SCAN+rVV10 predicts that the neutral P self-interstitial in In$_2$AlP$_3$ (space group C222) (24-atom supercell, elemental reference states) (remark: doubtful: it includes the strain energy of another functional's geometry) has a ΔE$_f$ of 3.36 eV.

SOGGA predicts that a neutral Mg vacancy defect in Mg$_2$CuAs$_2$O$_8$ (space group P$\bar{1}$) (26-atom supercell, elemental reference states) (remark: doubtful: it includes the strain energy of another functional's geometry) has a ΔE$_f$ of 7.75 eV.

DFT (LDA) predicts that a neutral Si vacancy defect (next to 2 Ge and 2 Si) in ordered Si$_{0.5}$Ge$_{0.5}$ (space group P2$_1$/m) (48-atom simulation cell, Ge-rich chemical potentials) (remark: doubtful: it includes the strain energy of another functional's geometry) has a ΔE$_f$ of 2.89 eV.

DFT-r2SCAN gives neutral H in an interstitial position in Cd$_3$Zn$_2$S$_2$Te$_3$ (space group Cm) (30-atom supercell, elemental reference states) a ΔE$_f$ of 1.20 eV.